Task: estimate the r2SCAN+rVV10 result for LiAlTe2 (I-42d, #122) (remark: without LO-TO splitting).
Answer: highest Γ-point phonon frequency 343 cm⁻¹

Q: What does linear response in r2SCAN give for Sc2N (Fd-3m, #227) (spin-orbit: if heavy)?
A: The electron-phonon coupling constant is 0.36.

Task: estimate the r2SCAN result for NdPtGa3 (I-4m2, #119) (remark: 4f moments left out).
Answer: magnetic moment per atom 0.00 μB per atom

Task: estimate the r2SCAN result for Mo6ZnSi (Pm-3, #200).
Answer: heat of formation -0.17 eV atom⁻¹

Q: What does r2SCAN give for Ba3Ge2B6O16 (P-1)?
A: The bulk elastic modulus is 80 GPa.

Task: estimate the r2SCAN+rVV10 result for rock-salt YSb (Fm-3m).
Answer: magnetic moment per atom 0.00 μB per atom

Q: What does Boltzmann equation in the hybrid HSE06 give for In2AsP (P-4m2, #115)?
A: The ratio of coherences' conductivity κC to total lattice thermal conductivity at 300 K (Boltzmann equation, HSE06) is 0.07 %, the max-to-min anisotropy ratio of the phonon thermal conductivity at 300 K from HSE06 BTE calculations is 1.07, the lattice thermal conductivity along the least conductive direction at 300 K (BTE, HSE06) is 45.87 W/(m K), the average phonon broadening relative to mode frequency at 300 K from the BTE with the HSE06 hybrid functional is 0.85 %, the average κL at 300 K (HSE06, BTE) is 47.99 W/(m K) and the average lattice thermal conductivity at 300 K for a grain size of 20 nm (HSE06) is 3.36 W/(m K).

Task: estimate the r2SCAN+rVV10 result for double perovskite Ca3TeO6.
Answer: bulk elastic modulus 130 GPa